Calculated properties

Rh/Rh(111), single adatom at a B-type step with alternating Rh and Cu edge atoms by PBEsol (remark: the adatom is metastable, as it's lower once it enters or rearranges the surface; the added element's arrangement is assumed) => minimum Rh distance at the step's foot 2.51 Å, Bader charge at the step's foot -0.04 e, unsigned Hirshfeld atomic spin moment at the foot of the step 0.00 Bohr magnetons
isolated Cu adatom on a pseudomorphic Rh monolayer on Ir(111) by r2SCAN+rVV10 (remark: the program warned about an electronic state; the added element's arrangement is assumed) => adatom–Rh bond length (shortest) at the lowest-barrier diffusion transition state 2.41 Å, hTS of the easiest hop (zero at the clean surface's outermost atom) 1.94 Å, QTAIM (Bader) charge at the saddle point of the lowest-barrier hop 0.17 e, size of the adatom's Hirshfeld spin moment at the activated state of the easiest hop 0.00 Bohr magnetons